Calculated properties

[r2SCAN+rVV10] C12H8Br2O2S [C2/c]: sulfur 3p occupation number per atom = 1.7, centre of gravity of the occupied S 3p states with respect to the top of the valence band = -6.93 eV, bromine 4p occupation number per atom = 5.0, centre of gravity of the occupied Br 4p states with respect to the top of the valence band = -2.07 eV
[DFT (r2SCAN)] Ca2Ag6Al3 [R-3c]: silver 4d occupation number per atom = 9.8, centre of gravity of the occupied Ag 4d states with respect to the Fermi energy = -5.27 eV, aluminum 3p occupation number per atom = 2.8, centre of gravity of the occupied Al 3p states with respect to the Fermi energy = -2.92 eV
[r2SCAN+rVV10] CeOI2 [R3m]: iodine 5p occupation number per atom = 5.1, centre of gravity of the occupied I 5p states with respect to the top of the valence band = -1.99 eV
[DFT (r2SCAN)] Cs3RbZn2Sn2 [Pm]: cesium 5p occupation number per atom = 6.0, centre of gravity of the occupied Cs 5p states with respect to the top of the valence band = -10.23 eV, rubidium 4p occupation number per atom = 6.0, centre of gravity of the occupied Rb 4p states with respect to the top of the valence band = -12.81 eV, zinc 3d occupation number per atom = 10, centre of gravity of the occupied Zn 3d states with respect to the top of the valence band = -7.12 eV